Simulation summary

Within transition-state theory on optB88-vdW//r²SCAN+rVV10 (no better than guessing on published processes), the initial uptake of RuO4 after the inhibitor butylphosphonic acid (100 Pa; a full layer wherever it stays) on bare Cu(111) vs. methylated amorphous SiO₂ standing in for SiOCH, σ(Si-CH₃) = 2.8 nm⁻², σ(OH) = 1.4 nm⁻² (precursor partial pressure 10 Pa) (remark: r2SCAN+rVV10 missed its lab check on sticking probabilities; first steps on ideal surfaces, not a film's selectivity; one patch of a glass that a learned potential made; the slab may have a lower form; this approach missed its lab check on selectivity; uptake on Cu(111) may be too low; uptake on SiOCH may be too low) is found to have an orders of magnitude by which uptake on Cu(111) is faster than on SiOCH at 150 °C of -1.2, an orders of magnitude by which uptake on Cu(111) is faster than on SiOCH at 250 °C of -1.1 and an orders of magnitude by which uptake on Cu(111) is faster than on SiOCH at 350 °C of -0.7.